Computed values

[r2SCAN+rVV10] KIO3 in R3, neutral vacant O site (site 3 of 4), 40-atom cell: calculated largest eigenvalue gap in the neighborhood of the Fermi level = 2.206 eV, calculated energy of the lowest unoccupied state relative to the highest occupied state = 2.206 eV; vs expt.: undoped KIO3 (P1): optical gap 4.02 eV (single crystal, 298 K, optical absorption edge)
[HSE06] (010)-oriented AgAu4Pt surface in Cmc2_1, 7.4 Å film (remark: doubtful: the cells may differ in a second way, such as a distortion that only some of them made, so their differences needn't come from the stated change): WF = 5.1 eV
[SOGGA] γ-TiAl in P4/mmm: density of states within about 0.4 eV of the Fermi energy = 0.905 states/eV per atom
[r2SCAN] Al3Pt in Cmcm, neutral vacant Al site (3-fold site), 32-atom cell: density of states within about 0.4 eV of the Fermi energy = 0.302 states/eV per atom